Simulation summary

At the AK13 level, C18H14O2Se2 [P-1] ((001) in-plane biaxial strain of +3%) (remark: doubtful) shows a mean electron mass of 1.72 m_e.

According to GGA-PBEsol, V5Ge3 [P63/mcm] ((0001) in-plane biaxial strain of +1.5%) has a net moment of 0.09 μB/atom.

At the r2SCAN meta-GGA level, KCuS [Cmcm] shows a density of 3.469 g/cm³, a mean distance to the nearest neighbour of 2.623 Å, a lattice constant a of 3.961 Å, a lattice constant b of 6.860 Å, a lattice constant c of 9.493 Å and a mean distance from the K site to its 2 nearest neighbours of 3.295 Å.

According to GGA-PBEsol, BaSiSb2O8 [C2/m] (on the lattice of BaSiP2O8) (remark: doubtful) has a hole mass (harmonic mean over directions) of 1.300 m_e.

According to vdW-DF3-opt1, CH7P7O4 [Pc] ((100) in-plane biaxial strain of +2%) has a computed band gap of 1.12 eV.

According to GGA-PBEsol, Mn2NiMg3 [P4/mmm] (at the lattice parameters of Mn2NiAl3) has a mean distance to the nearest neighbour of 2.515 Å and a mean distance from the Mg site to its 12 nearest neighbours of 2.612 Å.

At the HISS level, AgNi8CuSn2 [P3m1] shows a volume of 12.4 Å³/atom.

According to r2SCAN meta-GGA, Pd12AuSn3 [P4/mmm] (-1% uniaxial strain along [001]) has a density of states within about 0.4 eV of the Fermi level of 0.675 states/eV per atom, an energy relative to the unstrained cell of 0.434 meV/atom and a uniaxial stress, positive in tension of -0.836 GPa.